Computed values

formula  space group  case  theory  result
TiCrC  R3m  -  MS-B86bl  density of states within about 0.2 eV of the Fermi energy 0.828 states/eV per atom; Fermi velocity averaged over the Fermi surface 2.389 10⁵ m/s
monoclinic InCuAu3  P2_1/c  (001) surface, 8.3-Å-thick slab  r²SCAN  density of states within about 0.2 eV of the Fermi energy 0.373 states/eV per atom